Computed values

Task: estimate the DFT-PBEsol result for Al₄PSb₂As (space group Pmm2).
Answer: longest distance from Al to its first shell of neighbours 2.628 Å

Task: estimate the CHGNet 0.3.0 (machine-learned potential) result for PtNi₂Al₃ (space group Fmm2) (+1.2% uniaxial deformation along [100]).
Answer: volume 14 Å³ per atom

Task: estimate the r2SCAN+D3(BJ) result for wurtzite GeC (space group P63mc) (at 3 GPa).
Answer: calculated band gap 2.7 eV

Q: What does DFT-PBEsol give for BiVSe4 (space group Cmmm)?
A: The lattice constant a is 8.735 Å, the lattice constant b is 8.847 Å, the lattice constant c is 4.002 Å, the density is 6.182 g/cm³ and the mean distance to the nearest neighbour is 2.512 Å.

Task: estimate the DFT-PBE result for Hg₄SSeTe₂ (space group Pmm2).
Answer: volume 26 Å³ per atom

Task: estimate the DFT-PBE result for Mo₂SiGe₃ (space group Amm2).
Answer: density of states within about 0.2 eV of the Fermi level 0.192 states/eV per atom

Task: estimate the rVV10 result for Sn₄S₂TeSe (space group Pm).
Answer: volume 29 Å³ per atom

Task: estimate the DFT-PBEsol result for Sr₂HfTiO₆ (space group I4/m) (biaxially strained by -1.5% in the (001) plane, cell otherwise fixed).
Answer: energy relative to the unstrained cell 7.505 meV/atom and mean in-plane stress, positive in tension -6.194 GPa